Calculated properties

| Formula | Space group | Case | Functional | Density of states N(E) averaged over approximately EF ± 0.2 eV [states/eV per atom] | Spin polarization near EF [%] | Largest local magnetic moment (spin contribution) [Bohr magnetons] |
|---|---|---|---|---|---|---|
| CaNiO₃ | I4/mcm | (100)-oriented surface, 5.0-Å-thick slab | r²SCAN | 0.464 | 49.09 | 0.378 |